Task: estimate the MS2 result for WO$_{2}$ [Fm-3m, no. 225] ((001) biaxial strain, ε = -0.5%).
Answer: density of states within about 0.2 eV of the Fermi level 1.466 states/eV per atom and mean Fermi velocity 1.953 10⁵ m/s

Q: What does PBEsol give for Ta5Pt [Cmmm] (on the lattice of V5Pt)?
A: The density of states within about 0.2 eV of the Fermi level is 0.493 states/eV per atom.

Task: estimate the vdW-DF2 result for BaSrMg [Imma, no. 74].
Answer: density of states within about 0.2 eV of the Fermi level 1.252 states/eV per atom

Q: What does vdW-DF-cx give for La2Co3Ge [R-3m] (on the lattice of La2Rh3Ge)?
A: The density of states within about 0.2 eV of the Fermi level is 0.905 states/eV per atom.

Q: What does LDA give for VPbO$_{2}$ [R-3m, no. 166] (uniaxial strain ∥ [1-100]: +2%)?
A: The density of states within about 0.2 eV of the Fermi level is 0.909 states/eV per atom, the mean Fermi velocity is 2.225 10⁵ m/s, the spin polarisation near the Fermi level is 89.71 % and the largest spin moment on one atom is 1.659 μB.

Task: estimate the HSE06 result for TiW$_{2}$NbC$_{2}$ [Pm, no. 6].
Answer: density of states within about 0.2 eV of the Fermi level 0.289 states/eV per atom

Task: estimate the optB86b-vdW result for YbHgSn [P63mc] (+2% biaxial strain in the (0001) plane) (remark: doubtful).
Answer: density of states within about 0.2 eV of the Fermi level 0.203 states/eV per atom

Task: estimate the HSE06 result for TaAgAl [Imma, no. 74].
Answer: density of states within about 0.2 eV of the Fermi level 0.403 states/eV per atom

Task: estimate the HSE06 result for TiNi$_{2}$Sn [Fm-3m, no. 225].
Answer: density of states within about 0.2 eV of the Fermi level 0.380 states/eV per atom and mean Fermi velocity 4.756 10⁵ m/s

Q: What does r²SCAN give for Sc$_{3}$PdN [I4/mcm, no. 140] (in the Sc$_{3}$PdO lattice)?
A: The density of states within about 0.2 eV of the Fermi level is 0.965 states/eV per atom.

Task: estimate the PBEsol result for LaAl [Pm-3m, no. 221].
Answer: density of states within about 0.2 eV of the Fermi level 0.441 states/eV per atom, mean Fermi velocity 4.106 10⁵ m/s, shear modulus (Hill average) 32.60 GPa, Young's modulus (Hill average) 81.64 GPa, elastic constant C11 75.29 GPa and elastic constant C12 44.74 GPa

Q: What does LDA give for TiMo$_{3}$ [P4/mmm, no. 123]?
A: The density of states within about 0.2 eV of the Fermi level is 0.662 states/eV per atom and the mean Fermi velocity is 6.184 10⁵ m/s.

Task: estimate the HSE06 result for PtPd2Cd [P4/mmm].
Answer: density of states within about 0.2 eV of the Fermi level 0.488 states/eV per atom, mean Fermi velocity 6.016 10⁵ m/s, shear modulus (Hill average) 41.53 GPa, Young's modulus (Hill average) 114.9 GPa, elastic constant C11 203.6 GPa and elastic constant C12 125.8 GPa

Task: estimate the PBEsol+SOC result for Al [P6/mmm, no. 191].
Answer: density of states within about 0.2 eV of the Fermi level 0.438 states/eV per atom and mean Fermi velocity 13.48 10⁵ m/s

Q: What does PBEsol give for kesterite Cu$_{2}$NiSnS$_{4}$?
A: The density of states within about 0.2 eV of the Fermi level is 0.698 states/eV per atom, the spin polarisation near the Fermi level is -14.37 % and the largest spin moment on one atom is 0.378 μB.

Q: What does HSE06 give for YScZnIn [F-43m] (on the lattice of YScAgIn)?
A: The density of states within about 0.2 eV of the Fermi level is 0.536 states/eV per atom and the mean Fermi velocity is 4.478 10⁵ m/s.